Simulation summary

| formula | case | functional | remark | result |
|---|---|---|---|---|
| an O vacancy holding two H in amorphous In-Ga-Zn oxide (In:Ga:Zn = 1:3:6) | 8 sampled sites that can trap electrons, Fermi level at the conduction band minimum | DFT-r2SCAN | a learned potential made the glass; not checked against measurements | fraction of sites with stable charge state +2 100 % |
| two H sitting in one O vacancy of amorphous In-Ga-Zn oxide having In:Ga:Zn = 3:1:1 | 8 sampled sites that can trap electrons, Fermi level at the conduction band minimum | HISS | a learned potential made the glass; not checked against measurements | fraction of sites with stable charge state +2 100 % |
| oxygen vacancy (V_O) in amorphous indium gallium zinc oxide with In:Ga:Zn = 10:1:1 | 25 sampled sites that can trap electrons, Fermi level at the conduction band minimum | DD-PBE0 | a learned potential made the glass; not checked against measurements | fraction of sites with stable charge state +2 72 %; fraction of sites with stable charge state 0 28 % |
| two H sitting in one O vacancy of amorphous In-Ga-Zn oxide having In:Ga:Zn = 2:1:3 | 7 sampled sites that can trap electrons, Fermi level at the conduction band minimum | DD-PBE0 | a learned potential made the glass; not checked against measurements | fraction of sites with stable charge state +2 100 % |
| an O vacancy in amorphous In-Zn oxide (In:Zn = 1:5) | 23 sampled sites that can trap electrons, Fermi level at the conduction band minimum | HSE06 (relaxed in HSE06) | a learned potential made the glass; not checked against measurements | fraction of sites with stable charge state +2 87 %; fraction of sites with stable charge state 0 13 % |
| two H sitting in one O vacancy of amorphous In-Ga-Zn oxide having In:Ga:Zn = 1:4:1 | 7 sampled sites that can trap electrons, Fermi level at the conduction band minimum | HSE06 (relaxed in HSE06) | a learned potential made the glass; not checked against measurements | fraction of sites with stable charge state +2 57 %; fraction of sites with stable charge state 0 43 % |
| O vacancy occupied by two H in amorphous In-Zn oxide with In:Zn = 1:2 | 7 sampled sites that can trap electrons, Fermi level at the conduction band minimum | DD-PBE0 | a learned potential made the glass; not checked against measurements | fraction of sites with stable charge state +2 100 % |
| vacant O site in amorphous In–Zn oxide (In:Zn = 1:1) | 26 sampled sites that can trap electrons, Fermi level at the conduction band minimum | DD-PBE0 | a learned potential made the glass; not checked against measurements | fraction of sites with stable charge state +2 54 %; fraction of sites with stable charge state 0 46 % |
| oxygen vacancy (V_O) in amorphous indium gallium zinc oxide with In:Ga:Zn = 4:1:1 | 23 sampled sites that can trap electrons, Fermi level at the conduction band minimum | DFT-r2SCAN | a learned potential made the glass; not checked against measurements | fraction of sites with stable charge state +2 100 % |
| oxygen vacancy (V_O) in amorphous indium gallium zinc oxide with In:Ga:Zn = 4:2:3 | 20 sampled sites that can trap electrons, Fermi level at the conduction band minimum | HSE06 (relaxed in HSE06) | a learned potential made the glass; not checked against measurements | fraction of sites with stable charge state +2 65 %; fraction of sites with stable charge state 0 35 % |
| two H sitting in one O vacancy of amorphous In-Ga-Zn oxide having In:Ga:Zn = 1:3:2 | 8 sampled sites that can trap electrons, Fermi level at the conduction band minimum | DFT-HSE06 | a learned potential made the glass; not checked against measurements | fraction of sites with stable charge state +2 100 % |
| an O vacancy holding two H in amorphous In-Zn oxide (In:Zn = 1:3) | 7 sampled sites that can trap electrons, Fermi level at the conduction band minimum | DD-PBE0 | a learned potential made the glass; not checked against measurements | fraction of sites with stable charge state +2 100 % |
| an O vacancy holding two H in amorphous In-Ga oxide (In:Ga = 2:1) | 8 sampled sites that can trap electrons, Fermi level at the conduction band minimum | DFT-r2SCAN | a learned potential made the glass; not checked against measurements | fraction of sites with stable charge state +2 100 % |
| O-vacancy defect in amorphous InGaZnO4 | 64 sampled sites that can trap electrons, Fermi level at the conduction band minimum | DFT-HSE06 | a learned potential made the glass; not checked against measurements | fraction of sites with stable charge state +2 64 %; fraction of sites with stable charge state 0 36 % |
| two H sitting in one O vacancy of amorphous In-Ga-Zn oxide having In:Ga:Zn = 1:1:4 | 6 sampled sites that can trap electrons, Fermi level at the conduction band minimum | DFT-r2SCAN | a learned potential made the glass; not checked against measurements | fraction of sites with stable charge state +2 100 % |
| oxygen vacancy (V_O) in amorphous indium gallium zinc oxide with In:Ga:Zn = 5:1:3 | 18 sampled sites that can trap electrons, Fermi level at the conduction band minimum | HSE06 (relaxed in HSE06) | a learned potential made the glass; not checked against measurements | fraction of sites with stable charge state +2 94 %; fraction of sites with stable charge state 0 6 % |
| an O vacancy holding two H in amorphous In-Ga-Zn oxide (In:Ga:Zn = 5:1:6) | 7 sampled sites that can trap electrons, Fermi level at the conduction band minimum | HISS | a learned potential made the glass; not checked against measurements | fraction of sites with stable charge state +2 100 % |